Calculated properties

Crystal, Space group, System, Theory, Remark, Net spin on all the Sb atoms [electrons], Net spin on all the Si atoms [electrons], Net spin on all the Te atoms [electrons]
diamond cubic Si, Fd-3m, "Sb on Si's site next to Te on Si's site, charge 0, spin 1/2, about C3v symmetry", HSE06 hybrid DFT, the cell is far too small for this state, 0.01, 0.97, 0.03